GGA-PBE predicts that tellurium (Te) (P4/mmm) has a density of states within about 0.4 eV of the Fermi level of 0.572 states/eV per atom.
DFT-LDA gives zirconium on the titanium site (ZrTi) (site 6 of 7) in Ti₇C₃N₄ (R3m) (14.3% Zr) a density of states within about 0.4 eV of the Fermi level of 0.313 states/eV per atom.
GGA-PBEsol gives lithium on the platinum site (LiPt) (next to 5 Al, 3 Cu and 3 Pt) in Pt₂CuAl₂ (P3m1) (1 in 12) a density of states within about 0.4 eV of the Fermi level of 0.398 states/eV per atom.
GGA-PBE gives ordered Ga₁.₅Al₀.₅NAs (P3m1) a density of states within about 0.4 eV of the Fermi level of 0.134 states/eV per atom.
GGA-PBE gives HfTi₂N₃ (I4/mmm) a density of states within about 0.4 eV of the Fermi level of 0.397 states/eV per atom.
GGA-PBE gives YHfTi₂ (Pmm2) a density of states within about 0.4 eV of the Fermi level of 1.316 states/eV per atom.
GGA-PBEsol predicts that Sb substituting for V (next to 6 N) in RuVCN (P3m1) (1 in 8) (remark: doubtful: the average over energy may be far from the value at the Fermi level itself, and can even change the other way) has a density of states within about 0.4 eV of the Fermi level of 0.614 states/eV per atom.
GGA-PBE predicts that As substituting for S in TaMoSSe3 (P3m1) (1 in 4) has a density of states within about 0.4 eV of the Fermi level of 0.373 states/eV per atom.
r2SCAN+rVV10 gives a neutral Te vacancy in WTaSe3Te (P3m1) (24-atom cell) a density of states within about 0.4 eV of the Fermi level of 0.336 states/eV per atom.
PBE+D3(BJ) predicts that chlorine on the tellurium site (ClTe) in ordered PtS₀.₅SeTe₀.₅ (P3m1) (11.1% Cl) (remark: doubtful) has a density of states within about 0.4 eV of the Fermi level of 0.300 states/eV per atom.
GGA-PBEsol gives neutral antisite nickel on the copper sublattice (NiCu) (next to 12 Cu) in Cu₇Ni (Fm3̄m) (32-atom cell) a density of states within about 0.4 eV of the Fermi level of 0.401 states/eV per atom.
r²SCAN gives cadmium on the indium site (CdIn) (site 3 of 5) in La₃In₈Pb (Pmmm) (12.5% Cd) (remark: doubtful) a density of states within about 0.4 eV of the Fermi level of 0.440 states/eV per atom.
DFT-LDA predicts that Co₃Ni₃Sn₄TeS₃ (Cm) has a density of states within about 0.4 eV of the Fermi level of 0.663 states/eV per atom.
GGA-PBEsol predicts that ScTiN₂ (P4/mmm) has a density of states within about 0.4 eV of the Fermi level of 0.281 states/eV per atom and an energy of mixing from TiN and ScN in the Fm-3m structure of 29.04 meV/atom.
GGA-PBE gives a neutral vacant iridium site (VIr) (site 1 of 4) in IrAl (P3m1) (under -3% of biaxial strain in the (0001) plane, 32-atom cell) a density of states within about 0.4 eV of the Fermi level of 0.529 states/eV per atom.
GGA-PBEsol predicts that cobalt on the nickel site (CoNi) (site 2 of 5) in MnFe₃Ni₁₂ (P4/mmm) (8.33% Co) has a density of states within about 0.4 eV of the Fermi level of 0.909 states/eV per atom, a spin polarisation near the Fermi level of -33.46 %, a net spin moment of the cell of 19.52 μB and a largest spin moment on one atom of 2.860 μB.